| Crystal | Symmetry | System | Method | Calculated bandgap energy [eV] | experiment |
|---|---|---|---|---|---|
| Co2Al3 | P-3m1 | - | DFT-LDA | 0.00 | - |
| cubic CoSe2 | Pa-3 | - | SCAN | 0.00 | band gap 0 eV (pyrite, a metal, no gap) |
| Ag6AuZn2 | - | film with its surfaces parallel to the (110) planes, ≈11-Å-thick layer, indices in the ordered crystal's lattice basis | HSE06 hybrid DFT | 0.00 | - |
| trigonal Au3CuNi2Sn6 | P-31m | - | HSE06 hybrid DFT | 0.00 | - |
| CuBO2 | I-42d | (110) surface, 15.2 Å film | HISS | 3.97 | - |
| monoclinic AuBiCaSe3 (010) | P2_1/m | slab thickness = 4.0 Å | HSE06 hybrid DFT | 2.01 | - |
| orthorhombic S2TeY2 | Immm | - | DFT-LDA | 1.55 | - |
| orthorhombic Al2BiO8Sb (100) | Cmmm | slab thickness = 9.6 Å | TASK | 0.00 | - |
| Heusler Fe2GeMn | - | - | HSE06 hybrid DFT | 0.00 | - |
| orthorhombic Co5Ti (100) | Cmmm | slab thickness = 3.5 Å | PBEsol+DMFT | 0.00 | - |
| orthorhombic CoY3 | Pnma | - | r2SCAN+rVV10 | 0.00 | band gap 0 eV (a metal, no gap) |
| rhombohedral LuNaSe2 (11-20) | R-3m | slab thickness = 10.0 Å | r2SCAN meta-GGA | 2.06 | - |